Calculated properties

Crystal & Symmetry & Method & Result \\
\hline
LiMg3Pt2 & Pn-3m & r2SCAN+rVV10 & theoretical bandgap 0.0 eV \\
NbGa2Al & I4/mmm, tetragonal & linear response in r2SCAN & λ_e-ph 0.09 \\